r2SCAN predicts that UHf4N5 (space group R-3m) (remark: the magnetic order is undecided) has a net moment of 0.0 μB per atom.
r2SCAN gives In5Bi2Te (space group Fmm2) a net moment of 0.0 μB per atom.
r2SCAN predicts that Be2GePbSb4 (space group #82) has a net moment of 0.0 μB per atom.
rev-vdW-DF2 predicts that Te5Ti (space group #63) has a net moment of 0.0 μB per atom.
r2SCAN gives Pd4Sn3Sr2 (space group #64) a net moment of 0.0 μB per atom.
r2SCAN predicts that SmB3O6 (space group C2/c) (remark: 4f moments left out) has a net moment of 0.0 μB per atom.
r2SCAN+U predicts that Cu3EuO4 (space group #223) has a net moment of 0.5 μB per atom.
r2SCAN gives TiNb4Se2S2 (space group C2/m) a net moment of 0.0 μB per atom.
HSE06 predicts that Ag2BGaSe4 (space group #82) has a net moment of 0.0 μB per atom.
r2SCAN predicts that BiIr2Sm5 (space group #140) (remark: 4f moments left out) has a net moment of 0.0 μB per atom.
r2SCAN gives CaRh2Si2 (space group #139) a net moment of 0.0 μB per atom.
r2SCAN predicts that Ca2In3Sn3 (space group Pmmm) has a net moment of 0.0 μB per atom.
r2SCAN gives B6Nb5 (space group #65) a net moment of 0.0 μB per atom.
r2SCAN+rVV10 predicts that InLa3Se6 (space group #36) has a net moment of 0.0 μB per atom.
r2SCAN gives Al5Mn2Ti (space group #139) a net moment of 0.7 μB per atom.
r2SCAN+rVV10 predicts that LiSb4Te7 (space group #156) has a net moment of 0.0 μB per atom.
HSE06 predicts that monoclinic potassium holmium tungstate (remark: 4f moments left out) has a net moment of 0.0 μB per atom.
HSE06+D3 gives Li9NS3 (space group #221) a net moment of 0.0 μB per atom.
HSE06+D3 gives In2Se5 (space group #12) a net moment of 0.0 μB per atom.
r2SCAN+rVV10 gives AuGeTe (space group #29) a net moment of 0.0 μB per atom.
PBEsol gives Ba3O12Ta4 (space group #229) a net moment of 0.0 μB per atom.
r2SCAN gives Ba2CoO6Te (space group #164) a net moment of 0.0 μB per atom.
r2SCAN+rVV10 gives Ni4P2Ta (space group #136) a net moment of 0.0 μB per atom.
r2SCAN predicts that Fe4Ni5 (space group #139) has a net moment of 1.6 μB per atom.